First-principles data

Formula	System	Functional	Remark	Axial ¹⁰⁷Ag hyperfine coupling b (A∥ = a + 2b) [MHz]
cubic diamond (C)	substitutional Ag atom, charge 0, spin 3/2, about Td symmetry, nucleus: Ag with 12 C at 1.90 to 2.58 Å, part of the defect and with the most spin	r²SCAN on HSE06 geometries	transition-metal guests' couplings missed their lab check; the orbital term is left out, and may be large	0.00